Formula & Case & Method & Remark & Result \\
\hline
product complex of the gas-phase ligand exchange Cu(iPr-amd) + SiH2Cl2 → CuCl + SiH2ClN(C(CH3)(NCH(CH3)2))(CH(CH3)2) & singlet; iPr-amd: N,N'-diisopropylacetamidinate & ωB97X-D3(BJ) & - & d(Cu–N) for the bond broken by the reaction 1.93 Å; MBO of the Cu–N bond that breaks in the reaction 0.56; d(Si–Cl) for the bond broken by the reaction 3.91 Å; MBO of the Si–Cl bond that breaks in the reaction 0.03; Cu-Cl internuclear distance for the bond formed in going from reactants to products 2.10 Å; Cu–Cl Mayer BO (bond made in the reaction) 0.96 \\
gas-phase protolysis Cu(iPr-amd) + HCOOH → Cu(HCOO) + HiPr-amd & HiPr-amd: N,N'-diisopropylacetamidine, iPr-amd: N,N'-diisopropylacetamidinate & ωB97X-D3(BJ) & - & length of the reacting Cu–N bond in the first reactant 2.02 Å; Cu-N Mayer BO (reacting bond, reactant 1) 0.97; net charge on the Cu atom in reactant 1 by Hirshfeld partitioning 0.36 e; internuclear distance of the reacting H–O bond in the second reactant 0.97 Å; Mayer bond order of the second reactant's reacting hydrogen–oxygen bond 0.95 \\
product complex of the gas-phase protolysis Cu(dmap)2 + HCl → Cu(dmap)Cl + Hdmap & doublet; Hdmap: 1-dimethylamino-2-propanol, dmap: 1-dimethylamino-2-propoxide & ωB97X-D3(BJ) & - & d(Cu–N) for the bond broken by the reaction 2.14 Å; MBO of the Cu–N bond that breaks in the reaction 0.48; d(H–Cl) for the bond broken by the reaction 2.39 Å; MBO of the H–Cl bond that breaks in the reaction 0.09; Cu-Cl internuclear distance for the bond formed in going from reactants to products 2.27 Å; Cu–Cl Mayer BO (bond made in the reaction) 0.78 \\
transition state of the gas-phase protolysis Cu(Me-amd) + N2H4 → Cu(NH2NH) + HMe-amd & singlet path; HMe-amd: N,N'-dimethylacetamidine, Me-amd: N,N'-dimethylacetamidinate & ωB97X-D3(BJ) & - & distance between the Cu and N atoms of the bond being broken 1.92 Å; bond order (Mayer) of the Cu–N bond undergoing cleavage 0.58; distance between the H and N atoms of the bond being broken 1.35 Å; bond order (Mayer) of the H–N bond undergoing cleavage 0.58; length of the forming Cu–N bond 1.93 Å; Mayer bond order (MBO) of the Cu–N bond being formed 0.67 \\
gaseous Cu(dmap)2 & dmap: 1-dimethylamino-2-propoxide & PBE0-D3(BJ) & - & Cu–N distance, centre to ligand 2.059 Å; Cu–O distance, centre to ligand 1.862 Å; central-atom Cu partial charge, IAO scheme 1.18 e; Bader charge of the central Cu atom 1.10 e \\
gaseous Cu(NH3) & name: amminecopper & ωB97X-D3(BJ) & - & R_Cu–N 2.101 Å \\
intermediate of the gas-phase ligand exchange Cu(iPr-amd) + Al(CH3)3 → Cu(CH3) + Al(iPr-amd)(CH3)2 & singlet, with both the old and the new bonds; iPr-amd: N,N'-diisopropylacetamidinate & ωB97X-D3(BJ) & - & d(Cu–N) for the bond broken by the reaction 1.90 Å; MBO of the Cu–N bond that breaks in the reaction 0.61; d(Al–C) for the bond broken by the reaction 2.42 Å; MBO of the Al–C bond that breaks in the reaction 0.36; Cu-C internuclear distance for the bond formed in going from reactants to products 1.94 Å; Cu–C Mayer BO (bond made in the reaction) 0.82 \\
product complex of the gas-phase silylation Cu(dmap)2 + SiH4 → Cu(SiH3)(dmap) + Hdmap & doublet; Hdmap: 1-dimethylamino-2-propanol, dmap: 1-dimethylamino-2-propoxide & ωB97X-D3(BJ) & - & d(Cu–N) for the bond broken by the reaction 2.17 Å; MBO of the Cu–N bond that breaks in the reaction 0.37; d(H–Si) for the bond broken by the reaction 2.79 Å; MBO of the H–Si bond that breaks in the reaction 0.04; Cu-Si internuclear distance for the bond formed in going from reactants to products 2.35 Å; Cu–Si Mayer BO (bond made in the reaction) 0.90 \\
gaseous Cu(nacnac)(PH3) & nacnac: N,N'-dimethyl-2,4-pentanediiminato & PBE0-D3(BJ) & - & Cu-N bond distance, center to ligand 1.922 Å; Cu-P bond distance, center to ligand 2.121 Å; intrinsic atomic orbital partial charge on the central copper 0.66 e; QTAIM charge on the central Cu 0.51 e \\
gaseous Cu(NMe2)2⁺ & singlet, cation of: bis(dimethylamido)copper & ωB97X-D3(BJ) & a ground state's spin is unsure & centre-to-ligand Cu–N distance 1.863 Å; N-Cu-N bond angle 180 degrees \\
gas-phase protolysis Cu(Me-amd) + N2H4 → Cu(NH2NH) + HMe-amd & HMe-amd: N,N'-dimethylacetamidine, Me-amd: N,N'-dimethylacetamidinate & ωB97X-D3(BJ) & - & length of the reacting Cu–N bond in the first reactant 2.03 Å; Cu-N Mayer BO (reacting bond, reactant 1) 0.94; net charge on the Cu atom in reactant 1 by Hirshfeld partitioning 0.38 e; internuclear distance of the reacting H–N bond in the second reactant 1.02 Å; Mayer bond order of the second reactant's reacting hydrogen–nitrogen bond 0.99 \\
gas-phase ligand exchange Cu(Me-amd) + AlH3 → CuH + AlH2(Me-amd) & Me-amd: N,N'-dimethylacetamidinate & ωB97X-D3(BJ) & - & length of the reacting Cu–N bond in the first reactant 2.03 Å; Cu-N Mayer BO (reacting bond, reactant 1) 0.94; net charge on the Cu atom in reactant 1 by Hirshfeld partitioning 0.38 e; internuclear distance of the reacting Al–H bond in the second reactant 1.59 Å; Mayer bond order of the second reactant's reacting aluminum–hydrogen bond 0.95; Hirshfeld charge on Al in the second reactant 0.49 e \\
gas-phase ligand exchange Cu(Me-amd) + Si2H6 → CuH + CH3NC(CH3)N(CH3)SiH2SiH3 & Me-amd: N,N'-dimethylacetamidinate & ωB97X-D3(BJ) & - & length of the reacting Cu–N bond in the first reactant 2.03 Å; Cu-N Mayer BO (reacting bond, reactant 1) 0.94; net charge on the Cu atom in reactant 1 by Hirshfeld partitioning 0.38 e; internuclear distance of the reacting Si–H bond in the second reactant 1.49 Å; Mayer bond order of the second reactant's reacting silicon–hydrogen bond 0.95; Hirshfeld charge of the reacting Si atom in the second reactant 0.2 e \\
gaseous Cu(nacnac)(CO) & name: carbonyl(N,N'-dimethyl-2,4-pentanediiminato)copper & ωB97X-D3(BJ) & - & centre-to-ligand Cu–N distance 1.933 Å; centre-to-ligand Cu–C distance 1.815 Å; smallest ∠(C–Cu–N) 129 degrees; largest C–Cu–N bond angle 130 degrees; N-Cu-N bond angle 101 degrees \\
reactant complex of the gas-phase ligand exchange Cu(iPr-amd) + SiH2Cl2 → CuCl + SiH2ClN(C(CH3)(NCH(CH3)2))(CH(CH3)2) & singlet; iPr-amd: N,N'-diisopropylacetamidinate & ωB97X-D3(BJ) & - & d(Cu–N) for the bond broken by the reaction 1.97 Å; MBO of the Cu–N bond that breaks in the reaction 1.06; d(Si–Cl) for the bond broken by the reaction 2.04 Å; MBO of the Si–Cl bond that breaks in the reaction 1.17; Cu-Cl internuclear distance for the bond formed in going from reactants to products 3.29 Å; Cu–Cl Mayer BO (bond made in the reaction) 0.02 \\
gaseous Cu(NH2) & - & PBE0-D3(BJ) & - & Cu-N bond distance, center to ligand 1.804 Å; intrinsic atomic orbital partial charge on the central copper 0.48 e; QTAIM charge on the central Cu 0.42 e \\